{"formula": "AlNi", "sg": "Pm-3m, cubic", "case": "randomly placed P atoms on Al sites, 6% of Al sites, equivalent to 2.8 per 100 total lattice sites", "xc": "DFT (PBEsol)", "shortest P–P distance [Å]": 3.07, "minimum interatomic distance r_min for P-Al pairs [Å]": 2.79, "minimum interatomic distance r_min for P-Ni pairs [Å]": 2.28, "shortest Al–Al distance [Å]": 2.75, "minimum interatomic distance r_min for Al-Ni pairs [Å]": 2.40, "shortest Ni–Ni distance [Å]": 2.55}